| Compound | System | Method | in-plane lateral strain [%] |
|---|---|---|---|
| As2Se3 | sheet, +2.4% uniaxial strain along a shortest lattice vector | LDA | -1.115 |
| ordered W0.5Mo0.5S2 | 2D sheet, +3% uniaxial strain in its plane, at right angles to a shortest lattice vector | PBEsol | -0.594 |
| BiSb3Se3Te3 | 2D sheet, +1% uniaxial strain in its plane, at right angles to a shortest lattice vector | PBEsol | -0.286 |
| HfSe8Sn2Zr | 2D sheet, -2.4% uniaxial strain along a shortest lattice vector | PBEsol | 1.361 |
| HfSnSe2Te2 | sheet, +2% uniaxial strain in its plane, at right angles to a shortest lattice vector | PBE | -0.522 |